Computed values

With HSEsol, we obtain for MgTa2C [R-3m] a volume of 15 Å³/atom. Calculations on orthorhombic Ba2CuO3 [Immm, no. 71] (+1.5% (001) biaxial strain) with hybrid DFT (HSE06) yield a volume of 17 Å³/atom. Calculations on Nb3PtN [Pmmm] with r²SCAN+SOC yield a volume of 15 Å³/atom. With DFT (r2SCAN), we obtain for monoclinic AlGa3S4Te2 [Cm, no. 8] a volume of 26 Å³/atom. Calculations on tetragonal Fr3ScF6 [I4/m, no. 87] with DFT (r2SCAN) yield a volume of 23 Å³/atom. With DFT (PBEsol), we obtain for hexagonal Zn4InGaO7 [P63/mmc, no. 194] (-2.4% (0001) biaxial strain) a volume of 11 Å³/atom. With DFT (PBEsol), we obtain for trigonal SrMgCu2Ga2 [P-3m1, no. 164] a volume of 19 Å³/atom. Calculations on orthorhombic In4BSb5 [Imm2, no. 44] (+0.5% (001) biaxial strain) with DFT (PBEsol) yield a volume of 31 Å³/atom. Calculations on orthorhombic Hf2TaN [Cmmm, no. 65] with HISS yield a volume of 16 Å³/atom. With vdW-DF3-opt2, we obtain for Sr2SeBr2 [C2/m] a volume of 34 Å³/atom. With DFT (PBEsol), we obtain for CaInFeF6 [P3m1] a volume of 14 Å³/atom. Calculations on tetragonal ordered Pt2Ge0.5Si0.5 [P4mm, no. 99] with DFT (PBEsol) yield a volume of 15 Å³/atom. With hybrid DFT (HSE06), we obtain for tetragonal ErRh2PtB [P4/mmm, no. 123] a volume of 15 Å³/atom. With DFT (r2SCAN), we obtain for MgCd3Hg2S6 [P3m1] a volume of 25 Å³/atom. Calculations on orthorhombic ordered AlP0.5Sb0.5 [Pmc21, no. 26] (+0.5% (001) biaxial strain) with DFT (r2SCAN) yield a volume of 25 Å³/atom. With DFT (r2SCAN), we obtain for cubic AgCuSb [F-43m, no. 216] a volume of 20 Å³/atom. Calculations on cubic Ni6BSn2 [Fm-3m, no. 225] with hybrid DFT (HSE06) yield a volume of 12 Å³/atom. Calculations on tetragonal Si5C3 [I-42m, no. 121] (-1.5% uniaxial strain parallel to [001]) with SevenNet-l3i5 (machine-learned potential) yield a volume of 13 Å³/atom. With r²SCAN-L, we obtain for hexagonal FeAl2Si [P63/mmc, no. 194] a volume of 13 Å³/atom. Calculations on rhombohedral LaCu2Al [R-3m, no. 166] with PET-MAD-S 1.6 (machine-learned potential) yield a volume of 20 Å³/atom. With PBEsol+D3(BJ), we obtain for orthorhombic Na2AgCl3 [Immm, no. 71] a volume of 20 Å³/atom. Calculations on tetragonal MgSe (magnesium selenide) [I-4m2, no. 119] with hybrid DFT (HSE06) yield a volume of 26 Å³/atom. Calculations on orthorhombic BaScCuTe3 [Cmcm, no. 63] with DFT-LDA yield a volume of 27 Å³/atom. With hybrid DFT (HSE06), we obtain for Sc3NiCu2 [Cmmm] (-3% biaxial strain in the (001) plane) a volume of 16 Å³/atom.